When SiC₇ [No. 215] is calculated with WC, the V/N is 6.9 Å3/atom.
When AuSbTe2 [R3m] is calculated with PBE+D3(BJ), the electronic DOS in a window of about ±0.4 eV centered on the Fermi energy is 0.586 states/eV per atom.
When SnCuS₂ [No. 99] is calculated with rev-vdW-DF2 (remark: doubtful: the k-mesh, or the interpolation on it, may be too coarse), the electronic DOS in a window of about ±0.2 eV centered on the Fermi energy is 0.385 states/eV per atom.
When the (11-20) surface of Si2GeSn [P3m1] (6.1 Å film, hydrogen-capped) is calculated with DFT-PBEsol, the z_max − z_min of the non-H nuclei in the slab is 4.289 angstrom and the minimum interatomic distance excluding H atoms is 2.355 angstrom.
When a sheet of InGaSSe [Cm] (2 layers) is calculated with PBE+D3(BJ) (remark: doubtful), the electron affinity χ is 4.24 eV.
When Cu3AlIn2O6 [C2/m] is calculated with MACE-MPA-0 (machine-learned potential), the isotropic shear modulus μ (Hill approximation) is 47.89 GPa, the E_VRH is 128.1 GPa, the maximum phonon frequency at Γ (simulation cell) is 634.7 1/cm and the ΔE_mix vs. R3̄m CuInO₂ and R3̄m CuAlO₂ is 29.76 meV per atom.
We ran DFT-r2SCAN on a sulfur atom occupying a phosphorus lattice site in a sheet of PbPTe₃ (1 out of 6) and found that its workfunction is 4.46 eV.
We ran rev-vdW-DF2 on an antimony atom occupying a tin lattice site in ZrSnSe₃Te [No. 156] (1 out of 4) and found that its electronic DOS in a window of about ±0.4 eV centered on the Fermi energy is 0.246 states/eV per atom.
When the InGaO₃ (0001) surface [No. 148] (slab thickness = 18.8 Å) is calculated with HSE06@PBE, the IP is 7.48 eV.
We ran DFT-r2SCAN on the (001) surface of KNaTe [Pnma] (18.5 Å film) and found that its electron affinity χ is 1.25 eV.
When the neutral aluminum self-interstitial in GaAl₃B₂N₆ [No. 8] (calculated in a cell of 36 atoms) is calculated with DFT-r2SCAN, the cell spin magnetic moment is 1 Bohr magnetons and the largest local magnetic moment (spin contribution) is 0.210 Bohr magnetons.
We ran WC on a lead atom occupying a gallium lattice site in a sheet of InGaSeTe (1 out of 9) (remark: doubtful) and found that its cell spin magnetic moment is 0.500 Bohr magnetons and its largest local magnetic moment (spin contribution) is 0.086 Bohr magnetons.
We ran DFT-PBEsol on the GaAl₂As₂P (112̄0) surface [No. 156] (slab thickness = 7.9 Å) and found that its surface energy is 0.80 J/m^2.
When a neutral germanium-on-selenium antisite defect in a sheet of Ge₄S₂SeTe (calculated in a cell of 32 atoms) is calculated with WC, the workfunction is 4.31 eV.
We ran MACE-MPA-0 (machine-learned potential) on the (010) surface of HfZr2N3 [Immm] (4.5 Å film) and found that its surface energy is 1.36 J/m^2.
When Fe₃CoB₂ [No. 42] is calculated with DFT-PBE, the length of lattice vector a is 4.211 angstrom, the unit cell dimension b is 7.085 angstrom, the c lattice constant is 7.147 angstrom, the mass per unit volume is 7.727 g/cm3, the average distance from each atom to its closest neighbor is 2.136 angstrom and the closest atom–atom distance is 2.106 angstrom.
We ran RPBE on a zirconium atom occupying an yttrium lattice site in LaYAl₂O₆ [No. 155] (1 out of 4) and found that its cell spin magnetic moment is 1 Bohr magnetons and its largest local magnetic moment (spin contribution) is 0.679 Bohr magnetons.
When MgHf₂N₃I [No. 123] is calculated with DFT-r2SCAN, the electronic DOS in a window of about ±0.4 eV centered on the Fermi energy is 0.193 states/eV per atom.
We ran DFT-PBE on a (101) film of SrFe2As2 (about 8 Å thick, with Bi for the outermost As) and found that its average distance from each atom to its closest neighbor is 2.569 angstrom, its out-of-plane distance between the outermost atoms is 7.619 angstrom and its distance from a substituent to the closest unsubstituted atom of the slab is 2.608 angstrom.
When Ti₂VN₃ [No. 139] is calculated with BLYP, the electronic DOS in a window of about ±0.2 eV centered on the Fermi energy is 0.566 states/eV per atom.
We ran r2SCAN+SOC on LaPt₂Si₂ [No. 129] and found that its electronic DOS in a window of about ±0.2 eV centered on the Fermi energy is 0.477 states/eV per atom.
We ran DFT-PBE on a neutral Si vacancy (site 2 of 4) in SnSi4C5 [P3m1] (30-atom cell, from the pure elements) (remark: doubtful: it includes the strain energy of another functional's geometry) and found that its defect formation energy is 7.09 eV.
We ran DFT-PBE on the (0001) surface of TaGe2 [P6222] (9.0 Å film) and found that its electronic DOS in a window of about ±0.2 eV centered on the Fermi energy is 0.834 states/eV per atom.
When Li₂N₂S₃O₃ [No. 5] is calculated with DFT-PBE (remark: doubtful: it includes the strain energy of another functional's geometry), the ΔE_mix vs. R3̄c LiNO₃ and R3̄c LiNS₃ is 67.64 meV per atom.